Simulation summary

r2SCAN gives RaHfN2 (space group I-42d, No. 122) a shear elastic modulus of 32 GPa and a modulus of elasticity of 85 GPa.

r2SCAN predicts that La3Ta2N6 (space group I4/mmm, No. 139) has a shear elastic modulus of 91 GPa and a modulus of elasticity of 232 GPa.

r2SCAN gives Hf2Bi2N (space group P-3m1, No. 164) a shear elastic modulus of 24 GPa and a modulus of elasticity of 61 GPa.

r2SCAN gives RhPd3Si2 (space group Pn-3m, No. 224) a shear elastic modulus of 70 GPa and a modulus of elasticity of 187 GPa.